MnRhCl6 in C2, sheet, 1 layer by HSE06 hybrid DFT -> ionization energy 7.72 eV